r²SCAN on r²SCAN+rVV10 geometries run on bare Mo(110) surface, surface Mo atom (bonded to 10 Mo, and to B of the adsorbate; level with the adsorbate-free surface's top heavy atom) beside the adsorbed product of the step BH3 → BH2* + H*, adsorption density 0.89 nm⁻² (remark: the product may have lower forms) finished: ground-state Bader charge of Mo = 0.10 e, Bader charge of Mo with the core hole (hole charge included) = -0.34 e